Computed values

crystal & functional & d(F–P) at the transition state for the bond being cleaved [Å] & absolute value of the transition-state imaginary frequency, frozen slab [cm-1] & Bader charge on the adsorbate in the transition state (net) [e] & change in forward activation energy on including zero-point energy [eV] \\
\hline
PF* + * → F* + P* on Al-terminated Ni$_{2}$Al$_{3}$(10-11), with * a surface site & rev-vdW-DF2 & 1.80 & 128 & -2.02 & -0.02 \\